DFT results

BaZn3Al4 in P4/mmm, no. 123 | r2SCAN meta-GGA | unit cell dimension a: 4.369 Å | lattice parameter c: 8.470 Å
IrIn5 in I4/mcm, no. 140 | r2SCAN meta-GGA | unit cell dimension a: 7.167 Å | lattice parameter c: 10.62 Å
Hf5Ge3 in P63/mcm, V substituting for Ge, 1 in 12 | r2SCAN meta-GGA | unit cell dimension a: 7.957 Å | lattice parameter c: 5.562 Å | average distance from the impurity site to the 11 nearest atoms: 2.862 Å | volumetric strain based on volume per atom: 0.508 %
rhombohedral Bi in R-3m, Ge substituting for Bi, 1 in 32 | r2SCAN meta-GGA | unit cell dimension a: 4.488 Å | lattice parameter c: 12.55 Å | average distance from the impurity site to the 6 nearest atoms: 3.205 Å | volumetric strain based on volume per atom: -0.855 %
Ba2Nb2O7 in C2/m, no. 12, Sr dopant on a Ba site (Sr_Ba), 1 out of 6 | r2SCAN meta-GGA | unit cell dimension a: 7.914 Å | length of lattice vector b: 10.40 Å | lattice parameter c: 5.449 Å | average distance from the impurity site to the 6 nearest atoms: 2.523 Å | volumetric strain based on volume per atom: -2.126 %
CuGePS in R3m, no. 160 | r2SCAN meta-GGA | unit cell dimension a: 3.748 Å | lattice parameter c: 18.46 Å
CoNi2B in Cmcm | DFT (PBEsol) | unit cell dimension a: 2.729 Å | length of lattice vector b: 8.078 Å | lattice parameter c: 6.582 Å | ρ: 8.567 g/cc | mean nearest-neighbour distance: 2.017 Å | shortest interatomic distance d_min: 2.014 Å
geikielite (magnesium titanium trioxide) in R-3, no. 148, Lu dopant on a Mg site (Lu_Mg), 1 out of 8 | r2SCAN meta-GGA | unit cell dimension a: 5.093 Å | lattice parameter c: 13.98 Å | average distance from the impurity site to the 6 nearest atoms: 2.195 Å | volumetric strain based on volume per atom: 2.304 %